Compound & Symmetry & System & Theory & Remark & Result \\
\hline
GdIn & P4/mmm & - & r2SCAN meta-GGA & - & energy of the cheapest swap of two unlike atoms 2.11 eV \\
CoW & P6₃/mmc & (101̄3) surface, spin-unpolarized & DFT (PBEsol) & - & surface energy 3.5 J/m² \\
Zn3Al2Se6 & C2 & neutral Se vacancy & r²SCAN+rVV10 & - & change of the net moment by a vacancy 0.00 μB \\
La₄O₂Si & Cmcm & - & r²SCAN+rVV10 & - & computed band gap 0.0 eV \\
Hf₁₂N₄SiZn₁₂ & F4̄3m & spin-unpolarized & r2SCAN meta-GGA & - & density 11.35 g/cm³; cohesive energy 4.74 eV/atom; states at Fermi level 0.411 per eV per atom \\
Ba₂₄Hf₅MoO₃₆ & P3̄ & - & r2SCAN meta-GGA & - & formation energy -3.0 eV per atom \\
AlCuNi & Cmcm & - & RPBE & on (131) & double layer's capacitance in RPBE 17.7 μF/cm²; potential of zero charge in RPBE -0.07 V \\
BaOSeZn & Cmcm & - & r2SCAN meta-GGA & - & computed band gap 2.4 eV \\
VMn & Pm-3m & (110) surface, no spin & r2SCAN meta-GGA & - & work function 4.8 eV \\
Zr36AuGe17N18 & P-6m2 & - & r2SCAN meta-GGA & - & net magnetic moment 0.0 μB per atom \\
O₂Ta & I4₁/a & - & r2SCAN meta-GGA & - & formation energy -2.9 eV per atom \\
Ba₂NiO₆U & Fm3̄m & - & r²SCAN+U & the magnetic order is undecided & largest atomic moment 1.69 μB; magnetisation 0.16 T; lead of parallel spins over the best other order 0.0 meV per magnetic atom \\